Computed values

- substitutional As on the Ta site 3.3 Å below the N-terminated ε-TaN(10-11) surface: BEEF-vdW on rescaled rev-vdW-DF2 geometries (remark: the same calculation in rev-vdW-DF2 missed its lab check on pure metals) E<sub>form</sub>(As_Ta) with respect to AsH<sub>3</sub>(g) − 3/2 H<sub>2</sub>(g) and solid Ta 3.62 eV
- Ag in place of one Ni atom 3.4 Å below the ferromagnetic Ni(100) surface: rev-vdW-DF2 (remark: this method missed its lab check on pure metals) E<sub>f</sub>(Ag_Ni) vs. solid Ag and FM bulk Ni 1.10 eV, energy change on moving the impurity to this site from an equivalent site 5.2 Å below the surface 0.00 eV
- Si-terminated Mo<sub>3</sub>Si(110) slab with one Zr atom substituted for Si in its uppermost atomic plane: r2SCAN+rVV10 on rescaled rev-vdW-DF2 geometries (remark: the same calculation in rev-vdW-DF2 missed its lab check on pure metals) substitutional energy of Zr at the Si site (μ_Zr and μ_Si from the pure solids) 1.50 eV, energy change on moving the impurity to this site from an equivalent site 3.2 Å below the surface -0.91 eV
- Ga_Co in CoSi<sub>2</sub>(110) (top surface layer, Co/Si-terminated): BEEF-vdW on rescaled rev-vdW-DF2 geometries (remark: the same calculation in rev-vdW-DF2 missed its lab check on pure metals) Ga-for-Co substitutional energy with μ(Ga) = E(GaH<sub>3</sub>, gas) − (3/2)E(H<sub>2</sub>, gas) and μ(Co) = E(FM bulk Co) per atom -0.82 eV, energy change on moving the impurity to this site from an equivalent site 3.8 Å below the surface -1.82 eV